1. the aqueous oxidation of the Si-Si bond of Si(SiH3)F2-SiH3 (a cluster model of silicon) by Br2, 3 further explicit waters, etchant at 1 mol/L, one-step oxidation: r²SCAN-D4/SMD//B3LYP-D4 (remark: this method missed its lab check; the change with temperature is unreliable) base-10 logarithm of the per-bond Eyring rate in s⁻¹ at 80 °C and an etchant concentration of 1 mol L⁻¹ 1.8
2. aqueous-phase reaction of water with SiH₂(OSiH₃)–OSiH₃ (hydrogen silsesquioxane cluster model) that breaks the Si–O bond, 3 further explicit waters, in pure water, associative path: PBE0-D3(BJ)/SMD//B3LYP-D4 (remark: this method missed its lab check; the change with temperature is unreliable) log10 of the Eyring rate constant per bond (s⁻¹) in pure water at 80 °C 1.2, log10 of the Eyring rate constant per bond (s⁻¹) in pure water at 160 °C 1.8
3. aqueous Si(OH)F₂-H + HF₂⁻ reaction (Si-H bond broken), 3 further explicit waters, etchant at 1 mol/L, associative path: ωB97M-V/C-PCM//B3LYP-D4 (remark: this method missed its lab check; the change with temperature is unreliable) base-10 logarithm of the per-bond Eyring rate in s⁻¹ at 80 °C and an etchant concentration of 1 mol L⁻¹ 4.2
4. the aqueous cleavage of the Si-Si bond of SiH2(OH)-Si(SiH3)2GeH3 (a cluster model of SiGe) by HF, 3 further explicit waters, etchant at 1 mol/L, associative path: PBE0-D3(BJ)/SMD//B3LYP-D4 (remark: this method missed its lab check; the change with temperature is unreliable) base-10 logarithm of the per-bond Eyring rate in s⁻¹ at 80 °C and an etchant concentration of 1 mol L⁻¹ 2.5